DFT results

Q: What does DFT-r2SCAN give for alpha-silicon nitride (+4.5% biaxial strain in the (11-20) plane)?
A: The cell parameter a is 7.967 angstrom, the c-axis lattice parameter is 5.872 angstrom, the volumetric mass density is 2.996 g/cm^3, the mean nearest-neighbour (NN) spacing is 1.752 angstrom, the smallest first-neighbour distance of nitrogen is 1.738 angstrom and the distance from N to its farthest first-shell neighbor is 1.804 angstrom.
As measured, unstrained Si3N4 (α, P31c) has a = 7.75, c = 5.62 Å and a density of 3.2 g/cm³ (ceramic, hot pressed).

Task: estimate the DFT-r2SCAN result for BaZnInGa2 (Imm2).
Answer: cell parameter a 4.569 angstrom, lattice constant b 4.589 angstrom, c-axis lattice parameter 11.35 angstrom, volumetric mass density 6.377 g/cm^3 and mean nearest-neighbour (NN) spacing 2.824 angstrom